| formula | case | method | remark | most stable charge state over the full E_F range of the a-InGaZnO4 bandgap [e] |
|---|---|---|---|---|
| interstitial H near the interface of a-SiO2 on a-InGaZnO4 (interface model 2) | 3.5 Å inside a-InGaZnO4 from interface 2, coordinated by 1 O (q = +1) or by 1 Ga and 1 In (q = -1) | r2SCAN | one site in one model; shallow levels aren't counted; its depth differs with its charge | 1 |
| an O vacancy near the interface of amorphous Al2O3 on amorphous InGaZnO4 | 3.2 Å into the amorphous Al2O3 from interface 1, at a site bonded to 4 Al | r2SCAN | one site in one model; shallow levels aren't counted; the defect moves or rebonds away from this site; a lower structure may be missing | 2 |